ordered Cd0.5Mg0.5Te [P3m1] / PET-OMAD-S (machine-learned potential) / Hill shear modulus 12.01 GPa / Young's modulus E in the Hill approximation 32.54 GPa / C11 54.52 GPa / C12 31.73 GPa / C13 25.44 GPa / C33 61.61 GPa
Ga6P5As [Pmm2], (100)-plane biaxial strain: +1.6% / GGA-PBE / longest P bond length in the first coordination shell 2.423 angstrom / strain perpendicular to the (100) plane -0.723 %